Calculated properties

tetragonal Hf<sub>2</sub>PdAu<sub>3</sub> in P4mm by vdW-DF-cx → electronic density of states near the Fermi level (within about 0.4 eV) 0.329 states/eV per atom
body-centered cubic Au by hybrid DFT (HSE06) → electronic density of states near the Fermi level (within about 0.4 eV) 0.233 states/eV per atom
trigonal ZrSnPt<sub>3</sub>Se<sub>10</sub> in P3m1 by rVV10 → electronic density of states near the Fermi level (within about 0.4 eV) 0.221 states/eV per atom, isotropic shear modulus μ (Hill approximation) 23.95 GPa, Young's modulus (Voigt–Reuss–Hill average) 61.18 GPa, C11 128.5 GPa, C12 41.90 GPa, C13 25.28 GPa
ZrRu6P4 in P-6m2 by rev-vdW-DF2 → electronic density of states near the Fermi level (within about 0.4 eV) 0.386 states/eV per atom
triclinic PdNiCuIn in P-1 by DFT-PBEsol (remark: doubtful: the average over energy may be far from the value at the Fermi level itself, and can even change the other way) → electronic density of states near the Fermi level (within about 0.4 eV) 0.399 states/eV per atom
monoclinic Hf<sub>2</sub>ZrN in C2 by HSE12s → electronic density of states near the Fermi level (within about 0.4 eV) 0.342 states/eV per atom, alloy formation enthalpy from the P6322 parent compounds Hf<sub>3</sub>N and Zr<sub>3</sub>N -0.815 meV/atom
tetragonal Sc<sub>2</sub>BiSbSe<sub>2</sub> in P4mm by hybrid DFT (HSE06) → electronic density of states near the Fermi level (within about 0.4 eV) 0.374 states/eV per atom, alloy formation enthalpy from the P4/nmm parent compounds ScSbSe and ScBiSe 3.528 meV/atom
orthorhombic TaNbRu<sub>3</sub> in Cmcm by DFT (r2SCAN) → electronic density of states near the Fermi level (within about 0.4 eV) 0.619 states/eV per atom, largest normal-mode wavenumber at the simulation cell's Brillouin-zone center 257.1 1/cm, alloy formation enthalpy from the I4/mmm parent compounds Ta<sub>2</sub>Ru<sub>3</sub> and Nb<sub>2</sub>Ru<sub>3</sub> 0.140 meV/atom